Simulation summary

- NiGe2 (Pnnm), using the PtGe2 cell parameters: HISS density of states within about 0.2 eV of the Fermi level 0.326 states/eV per atom
- LaCu2Sn3 (P6/mmm), on the lattice of LaCu2Ga3: HSEsol density of states within about 0.2 eV of the Fermi level 0.196 states/eV per atom
- ordered Ti0.5Hf0.5C (R-3m), using the TiVC2 cell parameters: PBEsol density of states within about 0.2 eV of the Fermi level 0.133 states/eV per atom, Drude plasma energy (mean over directions) 3.814 eV, Drude plasma energy (in the basal plane) 3.746 eV, Drude plasma energy (along c) 3.946 eV, resistivity times mean free path, ρλ (mean over directions) 23.18 10⁻¹⁶ Ω m², resistivity times mean free path, ρλ (in the basal plane) 24.50 10⁻¹⁶ Ω m²
- Ti2ZrC3 (Immm): PBEsol density of states within about 0.2 eV of the Fermi level 0.154 states/eV per atom, Drude plasma energy (mean over directions) 3.304 eV, resistivity times mean free path, ρλ (mean over directions) 27.68 10⁻¹⁶ Ω m²
- Pd2Cu2InSn (I4mm): r2SCAN density of states within about 0.2 eV of the Fermi level 0.384 states/eV per atom
- Ba2InO4 (I4/mmm): LDA density of states within about 0.2 eV of the Fermi level 0.915 states/eV per atom
- MnFe2ZnN (P4/mmm): PBEsol density of states within about 0.2 eV of the Fermi level 0.800 states/eV per atom, spin polarisation near the Fermi level -11.41 %, largest spin moment on one atom 1.318 μB
- AuAg2Zn (I-4m2): r2SCAN density of states within about 0.2 eV of the Fermi level 0.265 states/eV per atom, mean Fermi velocity 13.56 10⁵ m/s, Drude plasma energy (mean over directions) 8.928 eV, Drude plasma energy (in the basal plane) 8.721 eV, Drude plasma energy (along c) 9.329 eV, resistivity times mean free path, ρλ (mean over directions) 8.528 10⁻¹⁶ Ω m²
- LaZnGe (P6/mmm): r2SCAN density of states within about 0.2 eV of the Fermi level 0.643 states/eV per atom, Drude plasma energy (mean over directions) 3.836 eV, Drude plasma energy (in the basal plane) 3.864 eV, Drude plasma energy (along c) 3.780 eV, resistivity times mean free path, ρλ (mean over directions) 16.41 10⁻¹⁶ Ω m², resistivity times mean free path, ρλ (in the basal plane) 16.67 10⁻¹⁶ Ω m²
- ordered Ti0.25Zr0.75N (Pmmm): HSE06 density of states within about 0.2 eV of the Fermi level 0.308 states/eV per atom
- Hf2WAg (P4/mmm): LDA density of states within about 0.2 eV of the Fermi level 0.756 states/eV per atom, mean Fermi velocity 4.415 10⁵ m/s
- Ti2Li (I4/mmm), using the Ti2Ag cell parameters: rVV10 density of states within about 0.2 eV of the Fermi level 0.823 states/eV per atom, mean Fermi velocity 2.876 10⁵ m/s
- MnPt5 (Cmmm), +2% equibiaxial strain in (010): PBEsol density of states within about 0.2 eV of the Fermi level 1.073 states/eV per atom, spin polarisation near the Fermi level 22.60 %, largest spin moment on one atom 3.741 μB, energy relative to the unstrained cell 10.70 meV/atom, mean in-plane stress, positive in tension 5.495 GPa
- Ta3Ru (Pm-3n): WC density of states within about 0.2 eV of the Fermi level 0.643 states/eV per atom
- ordered Ba0.5Ca0.5IrGe3 (Amm2), under 6 GPa: r2SCAN+SOC density of states within about 0.2 eV of the Fermi level 0.349 states/eV per atom
- LaPtIrP2 (I-4m2): SCAN+rVV10 density of states within about 0.2 eV of the Fermi level 0.615 states/eV per atom
- CaZnAl6 (P4/mmm): LAK density of states within about 0.2 eV of the Fermi level 0.222 states/eV per atom
- In5NAs3Sb (R3m): r2SCAN+SOC density of states within about 0.2 eV of the Fermi level 0.074 states/eV per atom
- TaMoRu3Ir3 (P-6m2): HSE06 density of states within about 0.2 eV of the Fermi level 0.409 states/eV per atom
- ordered Ga0.25In0.75As (P2/m), under 1.5 GPa: r2SCAN-L density of states within about 0.2 eV of the Fermi level 0.379 states/eV per atom
- FeNi3Al4 (P4/mmm), -1.2% equibiaxial strain in (100): SCAN+rVV10 density of states within about 0.2 eV of the Fermi level 0.522 states/eV per atom, energy relative to the unstrained cell 1.987 meV/atom, mean in-plane stress, positive in tension -2.487 GPa
- Sc2AuIn (P4/mmm), at 1 GPa: r2SCAN-L density of states within about 0.2 eV of the Fermi level 0.759 states/eV per atom
- ordered Ta0.25Nb0.75 (P2/m): LDA density of states within about 0.2 eV of the Fermi level 1.445 states/eV per atom, mean Fermi velocity 4.284 10⁵ m/s
- Ni5Au (P4/mmm): optB88-vdW density of states within about 0.2 eV of the Fermi level 1.591 states/eV per atom, spin polarisation near the Fermi level -76.18 %, largest spin moment on one atom 0.615 μB
- Ti5Ga (Cmmm), +3% uniaxial strain along [001]: HSE06 density of states within about 0.2 eV of the Fermi level 0.920 states/eV per atom
- Y2CrN (R-3m), +3% equibiaxial strain in (0001), other strain components zero: PBEsol+SOC density of states within about 0.2 eV of the Fermi level 0.985 states/eV per atom, largest spin moment on one atom 3.840 μB, largest orbital moment on one atom, in size 0.023 μB
- SrAg2Zn (R3m): HSE06 density of states within about 0.2 eV of the Fermi level 0.382 states/eV per atom, mean Fermi velocity 8.961 10⁵ m/s
- MgZrAuAg (F-43m): HSE06 density of states within about 0.2 eV of the Fermi level 0.399 states/eV per atom, mean Fermi velocity 5.566 10⁵ m/s, shear modulus (Hill average) 40.58 GPa, Young's modulus (Hill average) 108.5 GPa, elastic constant C11 140.8 GPa, elastic constant C12 95.53 GPa
- HfZr2TaN4 (P2/m): LDA density of states within about 0.2 eV of the Fermi level 0.353 states/eV per atom
- In3GaSb4 (R-3m): HISS density of states within about 0.2 eV of the Fermi level 0.498 states/eV per atom
- Mg3PdAl3Ge2 (P-62m): LDA density of states within about 0.2 eV of the Fermi level 0.199 states/eV per atom
- Mg3HfPd4 (P4/mmm): HSEsol density of states within about 0.2 eV of the Fermi level 0.387 states/eV per atom